We ran r2SCAN+rVV10 on C$_{16}$H$_{12}$Cl$_2$CoN$_8$ (P-1, No. 2) and found that its net spin moment is 0.08 μB/atom.
When Mn2IrGe (P4/mmm) is calculated with r2SCAN, the net spin moment is 0.00 μB/atom.
We ran r2SCAN on PtPdNi$_2$Fe (P2$_1$/m, No. 11) and found that its net spin moment is 1.09 μB/atom.
We ran r2SCAN on Sc$_6$CSb$_2$ (Fm-3m, No. 225) and found that its net spin moment is 0.45 μB/atom.
We ran r2SCAN+rVV10 on YbAgK$_2$Cl$_6$ (R-3m, No. 166) and found that its net spin moment is 0.00 μB/atom.
When Fe$_3$MgC (R-3m, No. 166) is calculated with r2SCAN, the net spin moment is 0.00 μB/atom.
We ran r2SCAN+U on Cu$_3$Ga$_2$Se$_6$O$_{18}$ (P2$_1$/c, No. 14) and found that its net spin moment is 0.00 μB/atom.
When CsMgTiI6 (C2) is calculated with r2SCAN+U+rVV10, the net spin moment is 0.11 μB/atom.
We ran r2SCAN on Sn$_2$In$_3$Fe$_2$Hf$_4$ (P2/m, No. 10) and found that its net spin moment is 0.00 μB/atom.
We ran r2SCAN+U on FeMgPb$_2$O$_6$ (R3, No. 146) and found that its net spin moment is 0.00 μB/atom.
When BeNpP (P6$_3$/mmc, No. 194) is calculated with r2SCAN, the net spin moment is 0.00 μB/atom.
When PaRb$_2$Br$_4$Cl$_2$ (C2/m, No. 12) is calculated with r2SCAN+rVV10, the net spin moment is 0.11 μB/atom.
We ran r2SCAN on Hg$_2$CuTlF$_8$ (P-1, No. 2) and found that its net spin moment is 0.00 μB/atom.
We ran r2SCAN+U on PuLiBr$_3$ (P2$_1$/m, No. 11) and found that its net spin moment is 1.20 μB/atom.
When RuYbBa$_2$O$_6$ (Fm-3m, No. 225) is calculated with r2SCAN, the net spin moment is 0.00 μB/atom.
We ran r2SCAN on CrCo$_2$Ge Heusler alloy and found that its net spin moment is 1.00 μB/atom.